When Co2GaNb in Fm-3m (face: (1 1 0)) is calculated with the study of a magnetic slab (r2SCAN), the rise of the most magnetic element's moment at the face is -0.18 μB.